Simulation summary

r2SCAN+rVV10 predicts that PdAu2Cl4 in I4/m has a ρ_calc of 5.68 g/cm³, a formation energy ΔEcp relative to the most competing phases of 86 meV atom⁻¹ and an atomisation energy per atom of 2.87 eV atom⁻¹.